Computed values

At the GGA-PBEsol level, tetragonal Ga4GeSb2Te (#121) (remark: without LO-TO splitting) shows an ω_max(Γ) of 266 cm⁻¹.
At the HSE level, tetragonal Sr3V2O6 (#139) shows a formation energy from the elements of -2.79 eV per atom.
According to GGA-PBEsol, orthorhombic LiBaSrCuO4 (#47) has a formation energy from the elements of -1.94 eV per atom.
At the r²SCAN level, orthorhombic Cu2CdGeS2Se2 (#42) shows a minimum optical phonon frequency ω_min at the Γ point (imaginary modes negative) of 52.37 cm⁻¹.
According to r²SCAN, IrSi2 (Fm-3m) has an e-ph coupling constant of 0.714 and an electronic MFP λe (T = 300 K) of 6.660 nm.
According to BEEF-vdW, tetragonal CuAl7 (#123) (in the AgAl7 lattice) has a theoretical band gap of 0.00 eV.
According to PET-OMat-S+D3(BJ) (machine-learned potential), monoclinic ZnHg5Se2Te4 (#8) (P = 2 GPa) has an average volume per atom of 30.6 A^3/atom.
At the r²SCAN level, hexagonal Nb4AlSiC2 (#187) shows a room-temperature resistivity of 18.1 μΩ cm.
According to GGA-PBEsol, orthorhombic TaP2 (#71) (remark: doubtful) has a room-temperature resistivity of 44.3 μΩ cm.
According to PBEsol+DMFT, Al3Ni2 (Immm) has a largest persistent d-electron local moment in the paramagnet of 0.030 Bohr magnetons, a maximum equal-time d-shell moment of 0.946 Bohr magnetons and a quasiparticle mass renormalization of 1.149.
According to HSE, monoclinic ordered In0.5Ga0.25Al0.25P (#6) (ε_[010] = -2%, uniaxial) has a lattice parameter a of 7.004 Å, a b-axis lattice constant of 3.938 Å, a unit-cell parameter c of 7.023 Å, a density ρ of 4.104 g/cm³, an average nearest-neighbour interatomic distance of 2.405 Å and a minimum first-shell distance around Al of 2.354 Å.
At the HSE level, MgZr3N (Pmmm) (at 4 GPa) shows a DOS within ~0.2 eV of EF of 0.369 states/eV per atom.
At the PBE0 level, orthorhombic BaSrHgP2 (#36) shows an average volume per atom of 28.4 A^3/atom.
According to r²SCAN, rhombohedral K3TaSeTe3 (#160) (ε_[1-100] = +2.4%, uniaxial) has a strain energy Es of -0.256 meV per atom and a σ (uniaxial, tension positive) of -0.050 GPa.
According to BEEF-vdW, 1T-TaSe2 (#164) (+1.6% strain along [11-20], no Poisson relaxation) has a minimum optical phonon frequency ω_min at the Γ point (imaginary modes negative) of 134.7 cm⁻¹.
According to r2SCAN+D3(BJ), In3GaTe2SeS (Cm) (+2.25% shear strain between [001] and [010]) has an average nearest-neighbour interatomic distance of 2.592 Å, a minimum first-shell distance around Te of 2.664 Å and a largest Te–ligand distance in the first coordination shell of 2.836 Å.
At the r2SCAN+D3(BJ) level, tetragonal ordered Ga0.8Al0.2As (#119) shows a theoretical band gap of 1.14 eV. In the lab, Ga0.8Al0.2As (alloy, F-43m) shows a band gap of 1.76 eV (film, low temperature, -400 mV bias, photocurrent onset).
At the SCAN+rVV10 level, tetragonal LaRhAl5 (#123) shows a DOS within ~0.2 eV of EF of 0.238 states/eV per atom.
At the HSE level, tetragonal MoPt3 (#139) shows a theoretical band gap of 0.00 eV.
According to r²SCAN, WPt2Ni (I-4m2) has a basal-plane resistivity scaling figure of merit (ρ0λ) of 8.080 10⁻¹⁶ Ω m² and a (ρλ)_c of 24.44 10⁻¹⁶ Ω m².
According to DD-r2SCANH, PbFCl-type BiOBr has a theoretical band gap of 3.52 eV. Experiment gives BiOBr (P4/nmm) a band gap of 2.8 eV (matlockite (PbFCl type), approximate).
According to LDA, tetragonal AgAlS2 (#115) (P = 1.5 GPa) has a static dielectric constant κ of 8.2.
At the GGA-PBEsol level, ZnSiN2 (R-3m) shows a static dielectric constant κ of 43.1.
At the r²SCAN level, rhombohedral SrAl2TiO6 (#148) (remark: doubtful) shows a mh* (harmonic average over directions) of 1.048 mₑ.
According to HSE12, tetragonal YTiMoIr2 (#119) has a theoretical band gap of 0.00 eV.
According to r2SCAN+D3(BJ), rhombohedral Lu6WO12 (#148) has an average high-frequency dielectric constant of 4.401, a direction-averaged n(0) of 2.098 and an optical birefringence (extraordinary minus ordinary) of -0.046.
At the LDA level, tetragonal BaCa4Cd (#123) ((001) in-plane biaxial strain of -3%) shows a DOS within ~0.2 eV of EF of 1.369 states/eV per atom.
At the HSE level, trigonal AgAlSe2 (#156) (ε_[1-100] = +1%, uniaxial) shows a theoretical band gap of 1.87 eV. In the lab, unstrained AgAlSe2 (chalcopyrite, I-42d) shows a band gap of 2.55 eV.
According to r²SCAN, triclinic KVOBr3Cl (#1) ((001) in-plane biaxial strain of +0.75%) (remark: without LO-TO splitting) has an ω_max(Γ) of 1018 cm⁻¹.
At the GGA-PBEsol level, orthorhombic ZnPbGeO4 (#26) shows an average volume per atom of 13.2 A^3/atom.
According to r²SCAN, hexagonal NbFeIr6 (#187) (remark: not the ground state) has an average volume per atom of 14.4 A^3/atom.
According to r2SCANh, rhombohedral GaAl2B2N5 (#160) ((0001) in-plane biaxial strain of -2.25%) has a theoretical lowest direct bandgap of 4.888 eV.